* amorphous In88Zn12 oxide: r2SCAN+rVV10 (remark: a learned potential made the glass) harmonic heat capacity at 500 K 0.423 J g⁻¹ K⁻¹, harmonic heat capacity at 600 K 0.434 J g⁻¹ K⁻¹